Simulation summary

| compound | symmetry | method | remark | volume [Å3/atom] |
|---|---|---|---|---|
| InB7N8 | Cmm2 | GFN1-xTB (tight binding) | doubtful: it relaxed to a cell whose proportions differ from the given one's by over 8% | 11 |